Computed values

crystal & space group & system & functional & result \\
\hline
Al$_{6}$N$_{5}$As & #146 & - & WC & calculated direct band gap 2.076 eV \\
MgPd2Ag & Fm-3m & - & DFT (r2SCAN) & average volume per atom 15.8 Å³/atom \\
WZnAl$_{2}$ & #25 & - & vdW-DF-cx & average DOS within approximately ±0.2 eV of the Fermi level 0.427 states/eV per atom; Fermi-surface average of v$_{F}$ 4.651 10⁵ m/s; E − E(I4/mmm) 100.3 meV/atom \\
ZrNb2Si2C5 & P3m1 & - & PET-OMat-S (machine-learned potential) & formation enthalpy 0.08 eV per atom \\
CrIr$_6$Ti & P4/mmm & - & DFT (LDA) & average volume per atom 13.5 Å³/atom \\
Zn2Cd3S3Te2 & R3m & - & PET-OMAD-S (machine-learned potential) & bulk modulus 54 GPa \\
LiNbRuPb & #216 & - & PET-OMat-S+D3(BJ) (machine-learned potential) & lowest ω$_{opt}$(Γ) (< 0 if imaginary) 162.7 cm^-1 \\
MgYPd4SnPb & C2/m & at 5 GPa & DFT (r2SCAN) & average DOS within approximately ±0.4 eV of the Fermi level 0.393 states/eV per atom \\